Computed values

When an antipolar o-ZrO$_{2}$ (001) film (Pbca, freestanding, 6 cation layers thick) (ε$_{∥}$ = -1.5% (biaxial), both faces clean, (hkl) in the 10.1 × 5.3 × 5.1 Å setting) is calculated with r2SCAN on r2SCAN+rVV10 geometries (remark: not checked against measurements; it may have no barrier to the lower form; only metastable), the surface energy σ (mean of both faces, relative to the equally strained crystal) is 1.79 J m⁻², the excess energy over the strain-free bulk monoclinic polymorph (P21/c) is 547.7 meV per cation and the magnitude of the vacuum-level offset between the two faces is 0.00 eV.
When the (5 5 $\bar{1}$) face of cubic Rh (rhodium) (Fm$\bar{3}$m) (stepped surface with (110) terraces, unreconstructed) is calculated with LDA on rescaled PBEsol geometries (remark: not checked against measurements), the surface energy σ is 3.06 J m⁻².
When a substrate-free film of 10 cation planes cut parallel to (110) from a halite-type ZnO crystal (Fm-3m) ((2×2) cell, 5 H$_{2}$O(ads)/51 Å² on each side) is calculated with PBEsol on r2SCAN+rVV10 geometries (remark: the same calculation in r2SCAN+rVV10 missed its lab check), the surface energy σ (mean of both faces, relative to the crystal and free H2O at 0 K) is -0.50 J m⁻² and the binding energy per adsorbed H$_{2}$O relative to the pristine film (negative for favorable binding) is -1.353 eV.
We ran RPBE on rescaled PBEsol geometries on a (701)-oriented surface of cubic Ni (nickel) (Fm$\bar{3}$m) (stepped surface with (100) terraces, unreconstructed) (remark: not checked against measurements) and found that its surface energy σ is 2.05 J m⁻². Measurements on Ni (Fm-3m) find a mean surface energy of 2.28 J/m² (solid-vapor surface).